Ni2BeAlAs (P3m1) | r2SCAN meta-GGA | G: 77 GPa | tensile modulus: 198 GPa
Ni4Pd3Cu (P4/mmm, no. 123) | r2SCAN meta-GGA | G: 70 GPa | tensile modulus: 187 GPa
PO (P-1) | r²SCAN+rVV10 | G: 16 GPa | tensile modulus: 40 GPa
copper oxysulfate (C2/c, no. 15) | r²SCAN+U | G: 38 GPa | tensile modulus: 103 GPa
NaYbSiO4 (Pnma, no. 62) | r2SCAN meta-GGA | G: 52 GPa | tensile modulus: 134 GPa
Na7VO6 (P2_13, no. 198) | r2SCAN meta-GGA | G: 23 GPa | tensile modulus: 60 GPa
CaSc3O5 (Cmcm, no. 63) | r2SCAN meta-GGA | G: 90 GPa | tensile modulus: 228 GPa
Bi4As2Te3 (P-3m1, no. 164) | r²SCAN+D4 | G: 21 GPa | tensile modulus: 52 GPa
BeB2C2 (P-3m1, no. 164) | r2SCAN meta-GGA | G: 84 GPa | tensile modulus: 204 GPa
V3Ni2Ge (Fd-3m, no. 227) | r2SCAN meta-GGA | G: 101 GPa | tensile modulus: 257 GPa
Fe7As17 (C2/m) | r2SCAN meta-GGA | G: 77 GPa | tensile modulus: 186 GPa
Mg10NbV5O16 (Cm, no. 8) | r²SCAN+U | G: 120 GPa | tensile modulus: 292 GPa